Simulation summary

Formula & System & Theory & Remark & Reaction energy with the products still adsorbed and the surface annealed, referenced to the separated reactants [eV] \\
\hline
pristine W(110) & reaction SiMe3(NEt2) → SiMe3* + NEt2* (SiMe3(NEt2) = (diethylamino)trimethylsilane), 1.13 nm² supercell & RPBE//r²SCAN+rVV10 & not checked against measurements & 0.20 \\